Compound & Space group & System & Functional & Remark & N(E) within ~0.4 eV of EF [states/eV per atom] \\
\hline
Ta2Ir6B (tantalum iridium boride) & Fm-3m & hafnium-on-tantalum substitution, substitution level 1/8 & HSE06 & - & 0.338 \\
PtIn5 & P21/m & (100) surface, 12.5 Å film & HISS & - & 0.326 \\
Cu-Ga compound CuGa5 & I4/mcm & neutral gallium vacancy (10-fold site), 24-atom supercell & WC & doubtful & 0.281 \\
MoN (molybdenum nitride) & P63/mmc & sodium-on-molybdenum substitution (site 1 of 2), x_Na = 2.78% & HSE06 & - & 0.284 \\